Within r2SCAN+rVV10, Li2HgSI2 (Cmc21) is found to have a quadrupole coupling size (S) of 24.7 MHz, a highest NQR line (S) of 12.7 MHz, a field gradient Vzz (I) of -4.43 ×10²¹ V/m², a field gradient's asymmetry (I) of 0.59, a quadrupole coupling size (I) of 73.7 MHz and a highest NQR line (I) of 20.8 MHz.